DFT results

## ordered Na2ZnGe0.5Si0.5 (Amm2, No. 38)
r2SCAN results
nearest neighbours (Zn–Si): 2.35 Å
nearest neighbours (Zn–Ge): 2.40 Å
nearest neighbours (Na–Si): 3.11 Å
nearest neighbours (Na–Ge): 3.12 Å

## Cs3KZn2Br8 (P-3m1)
r2SCAN+rVV10 results
nearest neighbours (Zn–Br): 2.33 Å
nearest neighbours (K–Br): 3.07 Å
nearest neighbours (Cs–Br): 3.45 Å